{"compound": "atomic N adsorbed on Ru(0001)", "method": "optB88-vdW//rev-vdW-DF2", "remark": "the same calculation in rev-vdW-DF2 missed its lab check", "formation energy with NH₃(g) and H₂(g) as reference states [eV]": -0.38}
{"compound": "the second transition state in the aqueous cleavage of the Si-C bond of SiF3-CH3 (a cluster model of a low-k organosilicate) by NH2O⁻", "system": "3 further explicit waters, etchant at 1 mol/L, associative path; at this point: Si-O forms and H transfer", "method": "ωB97M-V/SMD//B3LYP-D4", "Wiberg bond order between the central Si and the leaving C": 0.69, "net atomic charge of the silicon centre from intrinsic atomic orbitals [e]": 1.81, "net atomic charge of the leaving C from IAO population analysis [e]": -0.92, "Si-O WBO (bond being formed)": 0.50}
{"compound": "amorphous InGaZnO₄ (a-InGaZnO₄)", "system": "Zn atom (bonded to 3 O and 1 H; to 4 O without the defect; 1.72 Å from the defect) at an O vacancy holding one H (charge +1; as H on metal; the missing O was bonded to 2 Ga and 2 Zn; nearest metals Zn at 1.7 Å, Ga at 1.7 Å, Ga at 2.3 Å, Zn at 2.6 Å and Zn at 3.6 Å)", "method": "r²SCAN", "remark": "not checked against measurements; a learned potential made the glass; without the cell's charged background, about 0.2 eV higher per unit of positive charge; with the core hole its sign may differ", "initial-state ΔBE(Zn 1s) vs. the Zn mean in the defect-free film [eV]": 0.40, "change in the atom's initial-state Zn 1s binding energy on introducing the defect [eV]": 0.36}
{"compound": "gaseous C6F5⁻", "system": "singlet, anion of: pentafluorophenyl radical", "method": "ωB97X-D3(BJ)", "least positive carbon partial atomic charge (Hirshfeld) [e]": -0.35, "most positive carbon Hirshfeld atomic charge [e]": -0.01, "least positive fluorine partial atomic charge (Hirshfeld) [e]": -0.13, "most positive fluorine Hirshfeld atomic charge [e]": -0.10}